| Formula | Case | Theory | Remark | Minimum bond distance r_min(In–O) [angstrom] | Longest In-O bond distance [angstrom] |
|---|---|---|---|---|---|
| hydroxylated bixbyite In₂O₃(111) surface with 3.4 bridging OH groups per nm² | surface In atom (bonded to 5 O; 1.5 Å below the adsorbate-free surface's top heavy atom) beside reacted Hf(NEtMe)4 (turned into C12H33HfN4 (with H from the slab, on O)), coverage 0.56 per nm² | r²SCAN+rVV10 | other products may be lower | 2.11 | 2.24 |